| compound | symmetry | theory | heat of formation [eV/atom] |
|---|---|---|---|
| Ac₃YLu₄O₁₂ | #6 | r²SCAN | -3.76 |